Sr2Au in Pnnm by GGA-PBEsol => electronic density of states near the Fermi level (within about 0.2 eV) 0.582 states/eV per atom, Voigt–Reuss–Hill shear modulus 9.95 GPa, VRH-averaged elastic modulus E 26.11 GPa, Poisson's ratio (Hill) 0.312, longitudinal wave velocity of the polycrystalline aggregate 2.652 km/s, aggregate shear-wave velocity VS 1.386 km/s
Ti5NbAl6 in #71, zinc dopant on an aluminum site (Zn_Al) (next to 4 Al, 2 Nb and 6 Ti), 1 in 18 by r²SCAN => electronic density of states near the Fermi level (within about 0.4 eV) 0.736 states/eV per atom